Simulation summary

r2SCAN predicts that orthorhombic ordered In$_2$Si$_{0.5}$Ge$_{0.5}$STe$_2$ (space group #38) (remark: doubtful: it includes the strain energy of another functional's geometry) has a mixing energy relative to In$_2$GeSTe$_2$ and In$_2$SiSTe$_2$ in the I4mm structure of 9.738 meV per atom.